Calculated properties

compound, space group, theory, remark, top zone-centre optical mode [1/cm]
GaInS2, #187, PBE+D3(BJ), without LO-TO splitting, 332
Li4AsH, #88, PET-MAD-S 1.6 (machine-learned potential), without LO-TO splitting, 940